ZnTiO3 in Imma
functional: r2SCAN meta-GGA
net moment: 0.00 μB/atom

CoFeB in Ima2
functional: r2SCAN meta-GGA
net moment: 1.24 μB/atom

PtKCsTe2S in P21/m
functional: r2SCAN+rVV10
net moment: 0.00 μB/atom

PdPtIn2 in Fm-3m
functional: r2SCAN+rVV10
net moment: 0.00 μB/atom